First-principles data

With rev-vdW-DF2, we obtain for CHCHCH(O)CHCCC/Ru(10$\bar{1}$1) a d(C_ads–Ru_surf), shortest of 2.03 angstrom, a d(O_ads–Ru_surf), shortest of 2.07 angstrom, a d(H_ads–Ru_surf), shortest of 1.92 angstrom, a r$_{max}$(C–C), adsorbate-internal bonds of 1.52 angstrom, an adsorbate C–O bond length of 1.47 angstrom and an adsorbate C–H bond length of 1.17 angstrom.